tetragonal HfVSb (I4/mmm, tetragonal) by r²SCAN → width of the hyperbolic range of photon energy 0.00 eV, chroma C* 6, lightness L* 75, redness a* -2, yellowness b* 6, least plasma energy over polarisations 2.43 eV
Sc<sub>2</sub>SnC MAX phase by r²SCAN → width of the hyperbolic range of photon energy 0.46 eV, chroma C* 10, lightness L* 78, redness a* -1, yellowness b* 10, least plasma energy over polarisations 1.62 eV
rhombohedral AuSb<sub>4</sub> (R-3m, rhombohedral) by r²SCAN → width of the hyperbolic range of photon energy 0.00 eV, chroma C* 0.00, lightness L* 90, redness a* 0.00, yellowness b* 0.00, least plasma energy over polarisations 4.20 eV
monoclinic Ca<sub>2</sub>Pd<sub>2</sub>Al (C2/c, monoclinic) by r²SCAN → width of the hyperbolic range of photon energy 0.00 eV, chroma C* 10, lightness L* 85, redness a* -3, yellowness b* 10, least plasma energy over polarisations 2.25 eV
rhombohedral CoNi<sub>3</sub>P<sub>12</sub> (R-3, rhombohedral) by r²SCAN → width of the hyperbolic range of photon energy 0.00 eV, chroma C* 4, lightness L* 76, redness a* -3, yellowness b* -2, share of sunlight that a flat surface absorbs 53 %
tetragonal ThSbTe (P4/nmm, tetragonal) by r2SCAN+rVV10 → width of the hyperbolic range of photon energy 0.82 eV, chroma C* 9, lightness L* 66, redness a* -2, yellowness b* -9, least plasma energy over polarisations 1.04 eV
trigonal Pt<sub>2</sub>ScTe<sub>4</sub>I (P3m1, trigonal) by r2SCAN+rVV10 → width of the hyperbolic range of photon energy 0.05 eV, chroma C* 6, lightness L* 75, redness a* -5, yellowness b* 3, least plasma energy over polarisations 0.41 eV
tetragonal Sc<sub>2</sub>ZrS<sub>4</sub> (P4/mmm, tetragonal) by r²SCAN → width of the hyperbolic range of photon energy 0.00 eV, chroma C* 8, lightness L* 52, redness a* -1, yellowness b* -8, least plasma energy over polarisations 4.85 eV
Ba3Sn4F2 (I4/mmm) by r2SCAN+rVV10 → width of the hyperbolic range of photon energy 2.26 eV, chroma C* 1, lightness L* 85, redness a* -1, yellowness b* 1, least plasma energy over polarisations 0.14 eV
NaBa3Bi4O12 (Im-3m) by r²SCAN → width of the hyperbolic range of photon energy 0.00 eV, least plasma energy over polarisations 3.94 eV, plasmonic quality −ε1/ε2 at 633 nm 0.00, contrast of the reflectance between polarisations at 633 nm 0 points, ratio of the second-greatest to the greatest of the three principal plasma energies 1, mean ε2 of the transitions between bands from 800 to 2500 nm 0.6
tetragonal zirconium silicon selenide (P4/nmm, tetragonal) by r²SCAN → width of the hyperbolic range of photon energy 0.00 eV, chroma C* 3, lightness L* 71, redness a* -3, yellowness b* 1, least plasma energy over polarisations 1.17 eV
tetragonal KLi<sub>2</sub>Pd<sub>2</sub> (P4/nmm, tetragonal) by r²SCAN → width of the hyperbolic range of photon energy 0.00 eV, chroma C* 4, lightness L* 76, redness a* 0.00, yellowness b* 4, least plasma energy over polarisations 3.78 eV